Task: estimate the r2SCAN result for the (100) surface of CoNi7 in Fm-3m.
Answer: surface energy 2.5 J m-2

Task: estimate the r2SCAN+rVV10 result for the (20-23) surface of hcp Tm in P63/mmc (remark: perhaps lowered by a distortion).
Answer: surface energy 1.3 J m-2

Q: What does r2SCAN give for the (106) face of Cd₅Li₂O₅ in Amm2?
A: The surface energy is 0.9 J m-2.

Task: estimate the r2SCAN result for the (11-1) surface of Cu2In2TeS3 in C2.
Answer: surface energy 0.4 J m-2

Task: estimate the r2SCAN result for the (100) face of CoFe₆Ge in P4/mmm.
Answer: surface energy 2.2 J m-2

Q: What does r2SCAN give for the (100) face of InPd₂Dy₂ in P4/mbm?
A: The surface energy is 1.3 J m-2.

Task: estimate the r2SCAN+U result for the (100) face of V₂SiO₄ in Fd3̄m (remark: may be polar).
Answer: surface energy 1.7 J m-2

Q: What does r2SCAN give for the (110) surface of Fe5SiB2 in I4/mcm?
A: The surface energy is 2.4 J m-2.

Q: What does r2SCAN+rVV10 give for the (102) face of cyclododecasulfur (S)?
A: The surface energy is 0.1 J m-2.

Task: estimate the PBEsol result for the (0001) surface of Cr2GaC MAX phase in P63/mmc.
Answer: surface energy 2.5 J m-2

Task: estimate the r2SCAN+rVV10 result for the (010) surface of TlHClF in Ima2.
Answer: surface energy 0.3 J m-2

Task: estimate the r2SCAN result for the (111) face of Rh₃Cr in Pm3̄m.
Answer: surface energy 2.2 J m-2

Q: What does r2SCAN give for the (111) face of Pb₂AlZr₅ in I4/mcm?
A: The surface energy is 1.6 J m-2.

Q: What does r2SCAN give for the (301) face of Au₄Mn in I4/m?
A: The surface energy is 1.1 J m-2.

Q: What does r2SCAN give for the (202̄3) face of GaZnSr in P6₃/mmc?
A: The surface energy is 0.8 J m-2.

Q: What does r2SCAN give for the (021) face of Y₂B₄C in Pbam?
A: The surface energy is 1.8 J m-2.